| Compound | Space group | Case | Method | Magnetic moment [μB per atom] |
|---|---|---|---|---|
| Mn3 N1 P1 | Cmcm, No. 63 | (100)-layered antiferromagnetic order | DFT (r2SCAN) | 0.0 |